* InAlN2 in Cm, -0.8% biaxial strain in the (001) plane: MACE-MPA-0 (machine-learned potential) energy difference ΔE with respect to the unstrained lattice 1.312 meV per atom, ⟨σ_∥⟩ (tension positive) -2.024 GPa
* wurtzite InN in P63mc, +1% biaxial strain in the (0001) plane: PBEsol energy difference ΔE with respect to the unstrained lattice 2.214 meV per atom, ⟨σ_∥⟩ (tension positive) 2.417 GPa
* hexagonal Ir11Ni in P-6m2, ε_[1-100] = -1.2%, uniaxial: SevenNet-l3i5 (machine-learned potential) energy difference ΔE with respect to the unstrained lattice 2.040 meV per atom, uniaxial normal stress (compression negative) -3.804 GPa
* trigonal W2NbCrN4 in P3m1, biaxially strained by +2% in the (0001) plane, cell otherwise fixed: r2SCAN (remark: doubtful) energy difference ΔE with respect to the unstrained lattice 19.77 meV per atom
* wurtzite GaP in P6_3mc, ε_[11-20] = +1.2%, uniaxial: rVV10 energy difference ΔE with respect to the unstrained lattice 1.171 meV per atom, uniaxial normal stress (compression negative) 1.513 GPa
* Hf3NbN4 in C2/m, +2.4% biaxial strain in the (010) plane, other dimensions held: PBEsol (remark: doubtful) energy difference ΔE with respect to the unstrained lattice 25.25 meV per atom
* monoclinic Tl4Ga4SSe7 in Pm, (001) biaxial strain, ε = +2%: PET-OMat-S+D3(BJ) (machine-learned potential) energy difference ΔE with respect to the unstrained lattice 5.134 meV per atom, ⟨σ_∥⟩ (tension positive) 1.463 GPa
* HfZrN in Cmmm, -1% uniaxial strain along [010]: PET-OMat-S (machine-learned potential) energy difference ΔE with respect to the unstrained lattice 1.181 meV per atom, uniaxial normal stress (compression negative) -2.401 GPa
* SnSi4C5 in Imm2, +0.5% biaxial strain in the (001) plane: MACE-MPA-0 (machine-learned potential) energy difference ΔE with respect to the unstrained lattice 0.582 meV per atom, ⟨σ_∥⟩ (tension positive) 1.610 GPa
* monoclinic BaBiO3 in C2/m, ε_[010] = -1%, uniaxial: PBE energy difference ΔE with respect to the unstrained lattice 0.714 meV per atom, uniaxial normal stress (compression negative) -1.333 GPa
* hexagonal LaRu3As2 in P6/mmm, (0001) biaxial strain, ε = +1.6%: MACE-MPA-0 (machine-learned potential) energy difference ΔE with respect to the unstrained lattice 7.151 meV per atom, ⟨σ_∥⟩ (tension positive) 3.933 GPa
* cubic GaAl3N4 in P-43m, biaxially strained by -3% in the (001) plane, cell otherwise fixed: MACE-MPA-0 (machine-learned potential) energy difference ΔE with respect to the unstrained lattice 27.89 meV per atom, ⟨σ_∥⟩ (tension positive) -14.55 GPa